Calculated properties

compound & space group & expt. & method & remark & calculated band-gap energy [eV] \\
\hline
Mg3Nb2O8 & C2/m & - & HSE06 hybrid DFT & - & 6.0 \\
ordered In$_{0.75}$Al$_{0.25}$As & P-43m & - & DD-r2SCANH with spin-orbit coupling & - & 1.0 \\
Li16Fe8AlB7O32 & C2 & - & HSE06 hybrid DFT & - & 4.3 \\
AgAsSe$_{3}$F$_{6}$ & C2/m & - & HSE06 hybrid DFT & - & 2.7 \\
yttrium manganese indium telluride Y$_7$MnIn$_8$Te$_{16}$ & R$\bar{3}$m, no. 166 & - & HSEsol & - & 0.0 \\
I$_6$O$_{18}$PdRb$_2$ & R$\bar{3}$, no. 148 & - & HSE06 hybrid DFT & - & 3.2 \\
CuBi$_{16}$Sr$_{7}$O$_{48}$ & C2/m & - & HSE06 hybrid DFT & - & 2.7 \\
TiAl$_{15}$Y$_{16}$O$_{48}$ & P-1 & - & r2SCAN0 & - & 4.1 \\
ordered Mg$_{0.8}$Zn$_{0.2}$Se & R3m & - & HSE06 hybrid DFT & - & 3.0 \\
K$_2$O$_6$TeTi & P$\bar{3}$1c, no. 163 & - & HSE06 hybrid DFT & - & 4.0 \\
Ga$_{2}$Ge$_{2}$O$_{7}$ & C2/c & - & HSE06 hybrid DFT & - & 4.7 \\
CuLaPbS$_{3}$ & Pnma & CuLaPbS3 (orthorhombic): band gap 1.5 eV (single crystal, approximate value) & r2SCAN meta-GGA & - & 1.7 \\
ordered In$_{1.5}$Ga$_{0.5}$O$_{3}$ & Ia-3 & - & evGW0 & - & 3.3 \\
GaTa$_{11}$Si$_{24}$ & C2 & - & r2SCAN meta-GGA & - & 0.0 \\
Be$_{8}$NiSi$_{7}$As$_{12}$P$_{4}$ & P1 & - & HSE06 hybrid DFT & - & 0.0 \\
CaSb$_{4}$Te$_{7}$ & P-3m1 & - & HSE06 hybrid DFT & - & 0.8 \\
aluminum bismuth antimonide Al$_2$BiSb & I$\bar{4}$2d, no. 122 & - & G0W0 with spin-orbit coupling & - & 1.1 \\
Hf$_{6}$ZnN$_{3}$ & P2$_{1}$/m & - & r2SCAN+rVV10 & - & 0.0 \\
Zn$_{2}$Sr$_{2}$As$_{3}$ & C2/m & - & DD-RSH-CAM with spin-orbit coupling & - & 0.7 \\
pyrochlore scandium pyrogermanate & - & - & PBE0 & - & 6.4 \\
BiLa$_{2}$Te & I4$_{1}$/amd & - & HSE06 with spin-orbit coupling & - & 0.0 \\
Ag$_{16}$Ge$_{7}$RuO$_{24}$ & P1 & - & HSE06 hybrid DFT & - & 0.9 \\
Zn$_{9}$Ni$_{3}$Tm & C2/m & - & r2SCAN meta-GGA & 4f levels left out & 0.0 \\
ZnIn2SnO6 & R3 & - & G0W0 with spin-orbit coupling & - & 3.3 \\